BP:Sn (F-43m, [Sn] = 2.7×10²¹ cm⁻³, 6.25% of the B sublattice), periodically repeated neutral dopants, lattice constants fixed at the undoped r2SCAN values, no SOC by TASK on r2SCAN geometries (remark: the same calculation in HSE06 missed its lab check) -> m*$_{opt}$ (electrons) 0.417 m0, unscreened plasma frequency 2.98 eV
ZnO (P63mc) with P on 1.39% of the Zn sites (5.9×10²⁰ cm⁻³), periodic array of neutral dopants, at the undoped r2SCAN lattice, site symmetry 3m, no spin-orbit coupling by r²SCAN (remark: the same calculation in HSE06 missed its lab check) -> m*$_{opt}$ (electrons) 0.527 m0, unscreened plasma frequency 2.15 eV